Calculations on a defect pair of lanthanum on the aluminum site and carbon on the oxygen site (La$_\text{Al}$–C$_\text{O}$) in corundum (Al$_{2}$O$_{3}$) (charge -1, spin 1/2, about C1 symmetry, nucleus: O with 3 Al at 1.80 to 1.93 Å and 1 La at 2.19 Å, 4.26 Å from the atom with the most spin) with HSE yield a p contribution to the site's PAW-sphere spin magnetisation of 0.011 electrons.